Formula & Space group & Case & Theory & Remark & Result \\
\hline
MgCa2O3 & No. 71 & phosphorus replacing oxygen (P_O) (site 2 of 2), site fraction 1/15 & r2SCAN & - & ΔE_sub 7.05 eV \\
Ti5NaSe8 & No. 12 & neutral native sodium interstitial (Na_i), simulation box of 28 atoms & HSE06 & - & electronic DOS in a window of about ±0.4 eV centered on the Fermi energy 0.398 states/eV per atom \\
CdHg3Se2Te2 & R3m & (11-20) surface, 4.5 Å film & PBEsol & - & E_surf 0.16 J/m² \\
TiMo2 & I4/mmm & (110) surface, 11.0 Å film & r2SCAN+SOC & - & electronic DOS in a window of about ±0.2 eV centered on the Fermi energy 0.852 states/eV per atom \\
Y2Pt2In & P4/mbm & (100) surface, 15.4 Å film & SCAN+rVV10 & doubtful & electronic DOS in a window of about ±0.2 eV centered on the Fermi energy 0.562 states/eV per atom \\
Al5GaAs5Sb & No. 156 & tellurium replacing antimony (Te_Sb), site fraction 1/4 & r2SCAN & - & cell length a 4.073 angstrom; c lattice constant 19.97 angstrom; average nearest-neighbor distance at the 4-coordinate dopant site 2.696 angstrom; volume change per atom 0.091 % \\
Rb2O & - & thin (10-10)-oriented layer, approx. thickness 14 Å, Na instead of the outermost Rb & PBEsol & - & calculated energy band gap 0.36 eV \\
Sn4Pt4Mn3Li & No. 215 & - & r2SCAN & - & net magnetization 1.00 μB/atom \\
WCdBa2O6 & No. 87 & strontium replacing barium (Sr_Ba), site fraction 1/6 & SOGGA & doubtful: it includes the strain energy of another functional's geometry & ΔE_sub 0.29 eV \\
Ca3SrGe2O8 & No. 38 & - & HSE06 & - & cell volume per atom 12.0 A^3/atom \\
WTaS3Te & No. 1 & neutral tungsten on the sulfur site (W_S) (site 5 of 6), 24-atom cell, μ_i = μ_i(pure element) & LDA & doubtful: it includes the strain energy of another functional's geometry & ΔE_f 4.70 eV \\
ZnCu2Sc3 & No. 164 & neutral scandium vacancy defect (Vac_Sc) (next to 4 Cu and 4 Zn), simulation box of 36 atoms & PBEsol & - & electronic DOS in a window of about ±0.4 eV centered on the Fermi energy 0.932 states/eV per atom \\
IrMnHf2 & No. 225 & neutral hafnium vacancy defect (Vac_Hf), 32-atom cell, μ_i = μ_i(pure element) & MS-B86bl & doubtful: it includes the strain energy of another functional's geometry & ΔE_f 4.59 eV \\
GdBaO3 & No. 167 & neutral gadolinium vacancy defect (Vac_Gd), simulation box of 30 atoms & r2SCAN & - & electronic DOS in a window of about ±0.4 eV centered on the Fermi energy 0.437 states/eV per atom; degree of spin polarisation around E_F 93.70 %; net magnetic moment of the simulation cell (spin only) 26 μ_B; largest single-site spin moment (m_max) 6.565 μ_B \\
Ba2PdCuAl6 & R-3m & neutral Al-on-Cu antisite, 40-atom cell & TASK & - & electronic DOS in a window of about ±0.4 eV centered on the Fermi energy 0.244 states/eV per atom \\
Ga8Cu3Ge4 & No. 5 & - & r2SCAN & - & ΔE_f 0.07 eV atom⁻¹ \\